Simulation summary

Sr2Ni2Ru2SiGe3 in C2
functional: DFT-PBEsol
density of states within about 0.4 eV of the Fermi level: 0.447 states/eV per atom
shear modulus (Hill average): 59.78 GPa
Young's modulus (Hill average): 147.0 GPa
highest zone-centre vibration of the computed cell: 405.9 cm⁻¹
energy of mixing from SrNiRuGe2 and SrNiRuSi2 in the I-4m2 structure: -1.939 meV/atom
Poisson's ratio (Hill average): 0.230

Pt3SiGe in Cmcm
functional: r2SCAN-L
density of states within about 0.4 eV of the Fermi level: 0.365 states/eV per atom

Mg₂HfZr₃In₆ in I4mm, tetragonal, 1.5 GPa
functional: AM05
density of states within about 0.4 eV of the Fermi level: 0.568 states/eV per atom

Sc₂YN₃ in Cmcm, orthorhombic, in the Sc₂InN₃ lattice
functional: DFT (LDA)
density of states within about 0.4 eV of the Fermi level: 0.053 states/eV per atom

Ga₆N₃PAs₂ in P31m, trigonal
functional: SG4
density of states within about 0.4 eV of the Fermi level: 0.119 states/eV per atom

Sc₈In₂AlGa in Imm2, orthorhombic
functional: DFT-PBEsol
density of states within about 0.4 eV of the Fermi level: 1.149 states/eV per atom
shear modulus (Hill average): 43.25 GPa
Young's modulus (Hill average): 108.6 GPa
highest zone-centre vibration of the computed cell: 278.5 cm⁻¹
energy of mixing from Sc4InAl and Sc4InGa in the P-6m2 structure: -1.954 meV/atom
Poisson's ratio (Hill average): 0.256

IrInO₄ in P2₁/c, monoclinic
functional: LDA+U
density of states within about 0.4 eV of the Fermi level: 0.524 states/eV per atom

HfSc2Mn3Ge3 in Amm2
functional: HSE12s
density of states within about 0.4 eV of the Fermi level: 0.332 states/eV per atom
spin polarisation near the Fermi level: -65.04 %
largest spin moment on one atom: 4.306 μB
energy of mixing from ScMnGe and HfMnGe in the P-62m structure: 1.472 meV/atom

Hf₄In in Immm, orthorhombic
functional: TPSS
density of states within about 0.4 eV of the Fermi level: 1.024 states/eV per atom

Nb₃SnS₇Se in P3m1, trigonal
functional: r2SCAN+D3(BJ)
density of states within about 0.4 eV of the Fermi level: 0.570 states/eV per atom

Ti3Ta2NbMn3Ru3 in Cmm2
functional: SOGGA
density of states within about 0.4 eV of the Fermi level: 0.342 states/eV per atom
energy of mixing from TiNbMnRu and TiTaMnRu in the P4mm structure: 0.2 meV/atom

Ba₂Br₅ in Ibam, orthorhombic, -2.25% equibiaxial strain in (001)
functional: rev-vdW-DF2
density of states within about 0.4 eV of the Fermi level: 0.314 states/eV per atom
energy relative to the unstrained cell: 6.255 meV/atom
mean in-plane stress, positive in tension: -1.389 GPa